Simulation summary

Calculations on vacancy-mediated Rh diffusion in hafnium nitride (HfN) (space group Fm-3m) (on the Hf sublattice, in a pair with one Hf vacancy) with r2SCAN (remark: not checked against measurements) yield a solute–vacancy binding enthalpy at 0 K (positive when the pair is bound) of -0.11 eV.
With optB88-vdW//rev-vdW-DF2, we obtain for Si<sub>2</sub>H<sub>6</sub>* dissociation to 2 SiH<sub>3</sub>* on Mo(321) pre-covered with 5.4 Si atoms/nm² (1.11 nm² surface supercell) (remark: not checked against measurements; an adsorbate has partly split; it may split as it lands; an adsorbed state may be short-lived) a reaction energy relative to isolated adsorbed species, without coadsorbate interactions of -0.86 eV.
Calculations on the recoil ejection of NH4 from the surface of aminated monoclinic HfO2(001), with 3.8 bridging NH2 and 3.8 bridging OH per nm², then modified (added HCl: 5.7 per nm²) (kick along the outward normal to the group NH4 as a whole, which has no covalent bonds to the surface and whose N lies 0.54 Å below the highest atom, 1.06 nm² cell at 0 K, one trajectory after a recoil of 1.122 eV) with r2SCAN molecular dynamics (remark: may be off, as the trajectory didn't conserve energy well) yield a potential energy change at 175.3 fs of 0.87 eV.
Calculations on AlSb:Ge (F-43m, [Ge] = 1.1×10²¹ cm⁻³, 6.25% of the Sb sublattice) (neutral dopants in a periodic supercell, lattice constants fixed at the undoped r2SCAN+rVV10 values, without SOC) with LAK on r2SCAN geometries (remark: the same calculation in HSE06 missed its lab check) yield a theoretical doped-minus-undoped band gap difference using the host-like band edges of -0.047 eV.
With r2SCAN ΔSCF on r2SCAN+rVV10 geometries, we obtain for a surface Al atom (bonded to 6 Ni and 2 Al, and to N of the adsorbate; 0.2 Å above the adsorbate-free surface's top heavy atom) beside intact adsorbed EtNH2 on bare NiAl(110) (coverage 1.08 per nm²) (remark: its lab check passed, but had no case like this; its calibration, in a metal, may not carry over) an Al 2p3/2 core-level binding energy (CLBE, Fermi-level reference, aligned to one measured peak) of 72.74 eV.
Calculations on H at a vacancy of Cu near Cu on Al's site in CuAl (space group C2/m) (replacing one 4i Al atom whose nearest neighbor is Cu at 2.43 Å, cell with β = 125°) with r2SCAN (remark: not checked against measurements) yield a relative formation energy of H (most stable site = 0) under extreme Cu-rich conditions, at which a native defect forms at no energy cost of 0.54 eV, a relative formation energy of H (most stable site = 0) under extreme Al-rich conditions, at which a native defect forms at no energy cost of 1.20 eV and a ΔE<sub>f</sub> relative to the most stable H site (midpoint chemical potentials) of 0.77 eV.
Calculations on an O atom (bonded to 1 In and 3 Zn; 3.68 Å from the defect) at an O vacancy holding two H (charge 0; as two H on metals; the missing O was bonded to 1 In and 3 Zn; nearest metals Zn at 1.9 Å, Zn at 2.0 Å, In at 2.1 Å, Zn at 2.7 Å and Zn at 2.9 Å) in amorphous In-Zn mixed oxide with a molar In-to-Zn ratio of 1:2 with r2SCAN (remark: not checked against measurements; a learned potential made the glass; with the core hole its sign may differ) yield an initial-state O 1s core-level shift (CLS) from the mean O binding energy in the defect-free film of -0.07 eV and an O 1s BE shift (initial state only, same atom, defective minus pristine) of -0.01 eV.
Calculations on an O-site vacancy complexed with a Ga atom occupying a Zr lattice site (V<sub>O</sub>–Ga<sub>Zr</sub>) in monoclinic zirconia (space group P2<sub>1</sub>/c) (charge 0, spin 1/2, on the O site with 3 Zr at a mean 2.09 Å, about C1 symmetry, nucleus: O with 1 Ga at 2.01 Å and 2 Zr at 2.04 to 2.07 Å, 3.67 Å from the atom with the most spin) with PBEsol on HSE06 geometries (remark: this charge is never the stable one) yield a ¹⁷O A<sub>iso</sub> of -21.5 MHz, a ¹⁷O anisotropic HFCC A<sub>aniso</sub> (A∥ = A<sub>iso</sub> + 2A_aniso) of -3.65 MHz, a ¹⁷O quadrupole coupling constant of -1.39 MHz and an atomic spin population (Voronoi partitioning) of 0.043 electrons.
Calculations on an Ir atom occupying a Mg lattice site (Ir<sub>Mg</sub>) in ordered Mg<sub>0.125</sub>Zn<sub>0.875</sub>Se (space group F-43m) (ordered alloy, elemental reference states for all atomic chemical potentials) with r2SCAN with HSE06 band edges (remark: not checked against measurements) yield a formation energy ΔE<sub>f</sub> with the Fermi level at the center of the bandgap of 4.68 eV and an equilibrium charge state for a mid-gap Fermi level of 0.00 e.
Calculations on the reaction GaCH3(g) + H* → GaH(CH3)* (insertion in a surface bond) at a surface Ge atom on hydrogen-covered germanium (111) surface (surface cell area 1.25 nm²) with transition-state theory on HSE06-D3(BJ)//r2SCAN+rVV10 with a ωB97M-V cluster correction (remark: not checked against measurements) yield a log10 of the rate in s⁻¹ per unoccupied site for gas-phase reactant at 1 Torr crossing the barrier at 300 °C of -4.9, a log10 of the rate in s⁻¹ per unoccupied site for gas-phase reactant at 1 Torr crossing the barrier at 400 °C of -3.8, a log10 of the rate in s⁻¹ per unoccupied site for gas-phase reactant at 1 Torr crossing the barrier at 500 °C of -3.0, a lg(k/s⁻¹), adsorbed state → TS, at 300 °C of 2.4, a lg(k/s⁻¹), adsorbed state → TS, at 400 °C of 3.8 and a lg(k/s⁻¹), adsorbed state → TS, at 500 °C of 4.9.
With HSE06 on r2SCAN geometries, we obtain for an O atom (bonded to 1 In and 2 Ga; 3.85 Å from the defect) at an O vacancy holding one H (charge -1; as H on metal; the missing O was bonded to 1 In and 2 Ga; nearest metals In at 1.8 Å, Ga at 1.8 Å, Ga at 2.4 Å, Ga at 3.2 Å and Ga at 3.3 Å) in amorphous In-Ga-Zn oxide (In:Ga:Zn = 1:4:1) (remark: such values missed their lab check; a learned potential made the glass; metals trap two of the electrons, and in HSE06 such forms are almost never as stable as charge +1) an electric quadrupole coupling constant C_Q of the O-17 nucleus of 5.46 MHz.
With PBEsol on HSE06 geometries, we obtain for In on Ga's site next to interstitial O in beta-Ga2O3 (space group C2/m) (charge -1, spin 1/2, on the Ga site with 6 O at a mean 2.00 Å, about C1 symmetry, nucleus: O with 3 Ga at 1.80 to 1.97 Å, 4.54 Å from the atom with the most spin) (remark: this charge is never the stable one) a ¹⁷O A<sub>iso</sub> of -10.6 MHz, a ¹⁷O anisotropic HFCC A<sub>aniso</sub> (A∥ = A<sub>iso</sub> + 2A_aniso) of -4.64 MHz, a ¹⁷O quadrupole coupling constant of 6.14 MHz and an atomic spin population (Voronoi partitioning) of 0.027 electrons.
Calculations on the aqueous cleavage of the Ge-O bond of Ge(GeH3)(OH)2-OGeH3 (a cluster model of germanium's native oxide) by HF with H3O⁺ (explicit solvation by 3 extra waters, 1 molar etchant in preassociated form, associative channel) with LC-ωPBE-D3(BJ)/SMD//B3LYP-D4 (remark: this method missed its lab check) yield a G(reactant complex) − G(separated reactants) at 25 °C of 19.2 kJ/mol, a G<sub>rel</sub> of the Ge–F bond-forming, H-transfer transition state TS1 (25 °C, zero at separated reactants) of 28.4 kJ/mol, a ΔG(INT1, adduct) at 25 °C relative to separated reactants of 4.5 kJ/mol, a TS2 free energy referenced to the free reactants (H-transfer step, T = 25 °C) of 13.5 kJ/mol, a free energy of intermediate 2 (an adduct) with respect to the isolated reactants at 25 °C of 16.9 kJ/mol and a free energy at 25 °C of the third activated complex (cleavage of the Ge-O bond) with the separated reactants taken as zero of 20.8 kJ/mol.
Calculations on a Co atom occupying a Mg lattice site (Co<sub>Mg</sub>) in magnesium oxide (MgO) (spin magnetic moments of 1 and 0 μB in charge states +2 and +1, respectively) with HSE06 (remark: the spin is unsure; such values missed their lab check) yield a PL FWHM (0 K, electron capture, initial charge +2) of 0.65 eV.
With LAK on r2SCAN geometries, we obtain for a Ga atom (bonded to 4 O at 1.81 to 1.88 Å) in amorphous InGaZnO_x (In/Ga/Zn molar ratio 1/2/1) (melt-quench model no. 8, without defects) (remark: such values missed their lab check; a learned potential made the glass) a C_Q(⁷¹Ga) of 23.0 MHz.
Calculations on a random O atom in amorphous Ga-Zn mixed oxide with a molar Ga-to-Zn ratio of 1:5 (defect-free) with LAK with a full core hole on r2SCAN geometries (remark: such values missed their lab check; a learned potential made the glass) yield an O K-edge XAS onset energy averaged over 56 sites (at a cross section of 0.25 Mb, broadened by 1 eV, aligned to the experimental ZnO peak) of 532.16 eV, an O K-edge XANES onset energy (minimum across 56 sites, 0.25 Mb cross-section criterion, 1 eV broadening, energy scale aligned with the measured ZnO peak) of 531.35 eV, an O K-edge onset (σ = 0.25 Mb, 1 eV broadening, calibrated to expt. ZnO peak, max. of 56 sites) of 532.87 eV, a site-to-site variation in the oxygen K-edge onset (1σ, 56 sites) of 0.31 eV, an average O K-edge XAS onset for the 3 atoms with 2 Ga and 1 Zn nearest neighbors (σ<sub>abs</sub> = 0.25 Mb, 1 eV broadening, calibrated against the measured peak of ZnO) of 532.42 eV and an average O K-edge XAS onset for the 6 atoms with 1 Ga and 2 Zn nearest neighbors (σ<sub>abs</sub> = 0.25 Mb, 1 eV broadening, calibrated against the measured peak of ZnO) of 532.06 eV.